Calculated properties

BaBeSiO4 in Cm | CAM-B3LYP | calculated smallest direct gap 9.390 eV
Ba2AuTlO4 in P4/mmm | LDA | density of states within about 0.2 eV of the Fermi level 0.044 states/eV per atom
MnNi3S4 (manganese nickel sulfide) in P-43m, (110) in-plane biaxial strain of -0.75% | r²SCAN | volume 17 Å³ per atom
ordered GaP0.6Sb0.4 in R3m, (11-20) biaxial strain, ε_∥ = +3%, ε_⊥ = 0 | PET-OMat-S (machine-learned potential) | energy relative to the unstrained cell 18.47 meV/atom | mean in-plane stress, positive in tension 3.757 GPa
ZrSn2S4Se2 in P3m1, at 4 GPa | r²SCAN+D3(BJ) | lattice constant a 3.656 Å | lattice constant c 16.88 Å | density 5.224 g/cm³ | mean distance to the nearest neighbour 2.575 Å | shortest distance from Zr to its first shell of neighbours 2.535 Å | longest distance from Zr to its first shell of neighbours 2.667 Å
ordered Mg0.25Zn0.25Hg0.5O in P-1 | SevenNet-0 (machine-learned potential) | formation energy -1.1 eV per atom
Ti3Sn in Cmcm | HSE (remark: without LO-TO splitting) | highest zone-center phonon frequency 296 cm⁻¹
intermetallic Hf2MoIn in P4/mmm, at 6 gigapascals | PET-OMat-S (machine-learned potential) | volume 19 Å³ per atom
2H-WS2 in P6_3/mmc, uniaxial strain ε = +1% along [11-20] | LC-ωPBE | calculated band gap 5.3 eV [lab value: unstrained WS2 (2H, P63/mmc): band gap 1.3 eV (indirect)]
CaLaAsS in R3m | r²SCAN+D3(BJ) | mean electron effective mass 0.34 electron masses
NbZn2Ga in P4/mmm, -2.25% uniaxial strain along [100] | r²SCAN | volume 15 Å³ per atom
MAX-phase Ti2GaN | GGA-PBEsol | formation energy -1.3 eV per atom
intermetallic TaPt3 in P4/mmm | AM05 | density of states within about 0.2 eV of the Fermi level 0.770 states/eV per atom | mean Fermi velocity 5.479 10⁵ m/s
CuAg7P4 (copper silver phosphide) in P-43m | r²SCAN | volume 18 Å³ per atom
ordered In0.4Ga0.6N in Imm2 | GGA-PBEsol | volume 13 Å³ per atom
Sc5FeTe6 (scandium iron telluride) in P-31m | GGA-PBEsol | density of states within about 0.4 eV of the Fermi level 0.779 states/eV per atom | spin polarisation near the Fermi level -24.27 % | largest spin moment on one atom 2.683 μB